| crystal | space group | theory | D(EF) [per eV per atom] |
|---|---|---|---|
| RuRhPd2 | R3m, rhombohedral | DFT (r2SCAN) | 1.45 |
| HfFeRuAl | F-43m, cubic | DFT (r2SCAN) | 0.18 |
| Cr2FeIr6 | Fmmm, orthorhombic | DFT (r2SCAN) | 0.73 |
| Ta2NbSb | P42/mmc | DFT (r2SCAN) | 0.31 |
| PdAu2Zn3 | P4/mmm | DFT (r2SCAN) | 0.27 |
| ScCu2Sn2 | I4/mmm | DFT (r2SCAN) | 0.27 |
| Zr3NiIr2ZnGa2 | Amm2, orthorhombic | DFT (r2SCAN) | 0.53 |
| YSc2Ag2 | P4/mbm, tetragonal | DFT (r2SCAN) | 1.03 |
| Ta3V8Pt | R3m, rhombohedral | DFT (r2SCAN) | 0.88 |
| MgAl8 | I4/mmm, tetragonal | DFT (r2SCAN) | 0.35 |
| Sr6Pd3Pt | P2_1/m, monoclinic | DFT (r2SCAN) | 0.41 |
| Mg3Ni2Sn | Fd-3m, cubic | DFT (r2SCAN) | 0.48 |